M-type GdTaO4 (space group C2/c), Nb substituting for Gd, 1 in 4; DFT (PBEsol) (remark: doubtful); net spin moment of the cell: 22.88 μB; largest spin moment on one atom: 6.860 μB
Zr2ZnN (space group R-3m), (11-20) surface, 6.5 Å film; HISS+SOC; density of states within about 0.2 eV of the Fermi level: 0.509 states/eV per atom
cubic CrRh3 (space group Pm-3m, #221), substitutional Fe on the Rh site (FeRh), substitution level 1/24; DFT (r2SCAN) (remark: doubtful: two programs disagree under PBEsol); net spin moment of the cell: 17.87 μB; largest spin moment on one atom: 3.322 μB
rhombohedral Pt2PdNi5 (space group R3m, #160), substitutional Ag on the Ni site (AgNi) (site 1 of 5), dopant: Ag, 20%; PBEsol+DMFT; largest lasting moment of a d shell in the paramagnet: 0.583 μB; largest instantaneous moment of a d shell: 1.065 μB